Calculated properties

CH₂C(O)CCHC(a) → CHC(O)CCHC(a) + H(a) on the Ir(100) facet / rev-vdW-DF2 (remark: not checked against measurements) / reaction energy for separately adsorbed reactants and products -0.39 eV
zinc-blende gallium arsenide, defect pair of substitutional O on the As site and H in an interstitial position, charge +1, spin 1/2, about Cs symmetry, nucleus: As with 4 Ga at 2.45 to 2.46 Å, 2.45 Å from the atom with the most spin / r2SCAN on HSE06 geometries (remark: this charge is never the stable one; the isotropic part lacks core polarization; in a test radical the isotropic part was over 25% off the all-electron value) / ⁷⁵As isotropic hyperfine coupling constant a_iso 55.5 MHz / ⁷⁵As anisotropic hyperfine constant b (A∥ = a + 2b) 14.3 MHz
amorphous In-Zn oxide (In:Zn = 1:5), Zn atom (bonded to 4 O; 2.39 Å from the defect) at two interstitial H from a split H2 (charge 0; as one H on metal and a hydroxyl; the metals nearest to either H are Zn at 1.7 Å, Zn at 1.7 Å, Zn at 2.3 Å, Zn at 2.4 Å and Zn at 2.6 Å) / DFT-r2SCAN (remark: not checked against measurements; a learned potential made the glass; with the core hole its sign may differ) / initial-state contribution to the Zn 1s binding energy shift from the average over Zn atoms in the defect-free film 0.49 eV / initial-state zinc 1s core-electron binding energy minus that of the same atom without the defect 0.54 eV
luzonite Ga3AlAs4 (space group P-43m), Ni on Al's site, an ordered alloy / r2SCAN with HSE06 band edges (remark: such peaks were too low in GaN; this method missed its lab check on levels) / PL peak position for radiative electron capture by the 0 charge state 0.92 eV